rev-vdW-DF2 run on NbF5 adsorbed on silicon-terminated NbSi2(10-12) after deposition of 13.7 at./nm² of silicon, 1.53 nm² surface supercell (remark: this method missed its lab check on clean surfaces; a ligand has nearly left the adsorbed molecule; the layer has a lower arrangement that the search missed) finished: adsorption energy (negative values indicate binding) = -0.82 eV, change in adsorption energy relative to the clean surface (positive = weaker binding) = -0.11 eV
rev-vdW-DF2 run on HI adsorbed on Ru(0001) precovered with 2.5 acac per nm², 1.59 nm² cell, acac: acetylacetonate (remark: this method missed its lab check on clean surfaces; an adsorbed state may be short-lived; only a state on top of the layer, and a chemisorbed one may have been missed) finished: adsorption energy (negative values indicate binding) = -0.50 eV
r2SCAN+rVV10//rev-vdW-DF2 run on MoF6 adsorbed on Mo(321) precovered with 5.4 Si per nm², 1.11 nm² cell (remark: the same calculation in rev-vdW-DF2 missed its lab check on clean surfaces) finished: adsorption energy (negative values indicate binding) = -2.67 eV
rev-vdW-DF2 run on CoCl2 on the Al/Co-terminated (110) surface of CoAl at an initial H coverage of 6.6 atoms nm⁻², 0.91 nm² surface supercell (remark: this method missed its lab check on clean surfaces) finished: adsorption energy (negative values indicate binding) = -2.74 eV